Simulation summary

3R-MoS2 [R3m], Ba on Mo's site by r2SCAN+rVV10 (remark: the spin is unsure; this charge state isn't settled) => Ba site-projected magnetic moment inside the PAW augmentation sphere, defect charge 0 0.02 Bohr magnetons